| compound | case | method | remark | result |
|---|---|---|---|---|
| parallel AbC BcA-stacked bilayer PbCl2 (CdI2-type) | sites lettered from the bottom, anions in capitals | optB86b-vdW | not checked against measurements | bilayer energy minus that of the AbC AbC stacking sequence -13.38 meV per unit cell; interlayer distance between facing atomic planes 2.669 Å; interlayer shear phonon frequency with the layers treated as rigid 18.9 cm⁻¹; LB mode frequency (rigid-layer approximation) 26.2 cm⁻¹ |
| AbC/BcA-stacked SnSSe over ZrSe2 (S, Sn and Se planes from the bottom up) | sites lettered from the bottom, anions in capitals, strained to a common lattice | DFT (LDA) | not checked against measurements; rough, as the gap is nearly or fully closed | bilayer energy minus that of the AbC AbC stacking sequence 39.41 meV per unit cell; interlayer distance between facing atomic planes 2.907 Å; ΔV (top vacuum − bottom vacuum) 130.7 mV; interlayer shear phonon frequency with the layers treated as rigid 12.5 cm⁻¹; LB mode frequency (rigid-layer approximation) 32.6 cm⁻¹ |
| heterobilayer of SnSSe over ZrS2, stacked AbC CaB, with atomic planes Se, Sn, S from the bottom up in the upper layer | sites lettered from the bottom, anions in capitals, strained to a common lattice | rev-vdW-DF2 | not checked against measurements; sensitive to the choice of valence shells | bilayer energy minus that of the AbC AbC stacking sequence 71.69 meV per unit cell; interlayer distance between facing atomic planes 3.561 Å |
| AbC CaB-derived HfSSe/SnS2 bilayer with the upper HfSSe layer translated by 1/6 of the long diagonal, S-Hf-Se from the bottom | sites lettered from the bottom, anions in capitals, strained to a common lattice, AbC AbC is at 1/3 | r2SCAN+rVV10 | not checked against measurements | bilayer energy minus that of the AbC AbC stacking sequence 47.40 meV per unit cell; interlayer distance between facing atomic planes 3.405 Å; ΔV (top vacuum − bottom vacuum) -81.4 mV |